According to TASK, Ge on Si's site near the interface of pseudomorphic Si0.5Ge0.5 on Si(001) (3.4 Å into the Si from interface 1, at a site bonded to 4 Si) (remark: one site in one model; shallow levels aren't counted) has a lowest-energy charge state over the entire Si0.5Ge0.5 bandgap of 0.00 e.